Calculated properties

With EAM (force field), we obtain for Al11Ta2Ti3 (P4mm) a lowest q = 0 optical phonon frequency ν_opt (minus sign if imaginary) of 42.79 cm⁻¹.
With PBE+D3(BJ), we obtain for GeMg2O6Si (R3) (biaxially strained by +2% in the (0001) plane) a computed band gap Eg of 4.10 eV.